DFT results

With r²SCAN+rVV10, we obtain for an isolated (0001)-oriented La₂O₃ film with 6 cation layers, taken from the hexagonal P-3m1 structure (indexed on a 3.9 × 3.9 × 6.1 Å cell, 2×2 cell, bare, doped with 2 N for O and 1 O vacancy per 53 Å² cell, dopants in the second cation layer) (remark: this method missed its lab check) an E_seg relative to the film center (negative favors segregation) of 0.112 eV per N.
With rev-vdW-DF2, we obtain for Cl stripping from SiCl₃OC(CH₃)(CHC(CH₃)(O))* to SiCl₂OC(CH₃)(CHC(CH₃)(O))* + Cl* on NiSi(010) with Ni/Si termination (axes b < a < c) (remark: not checked against measurements; a lower, chelated state may have been missed) a reaction energy relative to isolated adsorbed species, without coadsorbate interactions of -1.07 eV.
Calculations on an extra Ti atom in amorphous Al3O3N (charge +3, mean over cells) with PBEsol on r²SCAN geometries (remark: not checked against measurements; a learned potential made the glass; a lower path may be missing; the glass settles at the lowest site, which raises the barrier) yield an effective migration barrier over 10 Å, measured from the lowest site of 3.20 eV.
With r2SCAN, we obtain for Rh diffusion by exchange with a vacancy in RuAl in Pm3̄m (Al-site substitutional–vacancy pair, vacancy also on the Al site) a Bader charge on Rh at the saddle point of -1.56 e, a Rh magnetic moment at the saddle point of 0 μB, a V_rel (saddle point) of 3.4 Å³, a d_min(Rh-Ru) at the TS of 2.54 angstrom and a d_min(Rh-Al) at the TS of 2.55 angstrom.